First-principles data

| formula | space group | system | functional | remark | result |
|---|---|---|---|---|---|
| tetragonal Ag2 Ca1 Ga2(100) surface | P4/nmm | 8.6 Å thick layer | r²SCAN | - | work function φ 3.89 eV |
| 1T'-WTe2 | P21/m | - | optB88-vdW | - | near-Fermi-level density of states (DOS, window half-width ≈ 0.4 eV) 0.263 states/eV per atom |
| C14 TaV₂(101̄0) surface | - | 8.7 Å thick layer | GGA-PBEsol | - | work function φ 4.26 eV |
| MoP2 | Cmc21 | Gd substituting for Mo, 1 in 12 | GGA-PBEsol | - | ΔE_sub 1.33 eV |
| tetragonal Ag2 Ge1 Si1 Sr1(100) surface | I4mm | 4.4 Å thick layer | DFT-LDA | - | theoretical VBM–CBM gap 0.00 eV |
| monoclinic Bi3 O2 S4 Sb1 | Cm | - | HSE | doubtful: it includes the strain energy of another functional's geometry | formation energy referenced to the C2/m phases of Bi₂OS₂ and Sb₂OS₂ 23.20 meV atom⁻¹ |
| AgAl3 | P4/nmm | (100) surface, 12.9 Å film | GGA-PBEsol | - | surface energy γ 1.08 J m-2 |
| AuInSb | P3m1 | (11-20) surface, 6.1 Å film | r²SCAN | - | theoretical VBM–CBM gap 0.00 eV |
| tetragonal Al3 Fe4 V1 | P4/mmm | tin-on-aluminum substitution (site 2 of 2), 1-in-12 replacement | GGA-PBEsol | - | a-axis lattice constant 2.849 Å; c 11.43 Å; mean dopant–neighbour distance over the 8 closest atoms 2.547 Å; relative change in volume per atom 1.659 % |
| tetragonal ordered Hf₀.₅Zr₀.₅Au | P4mm | neutral oxygen at an interstitial site, 32-atom cell, μi = μi(pure element) | r²SCAN | doubtful | energy of formation -5.13 eV |
| tetragonal H4 K2 Mg1(001) surface | I4/mmm | 6.7 Å thick layer | GGA-PBEsol | - | surface energy γ 0.13 J m-2 |
| trigonal Ca1 Cl6 Cs1 Sb1(112̄0) surface | P312 | 3.5 Å thick layer | GGA-PBEsol | - | CBM depth below vacuum 4.03 eV |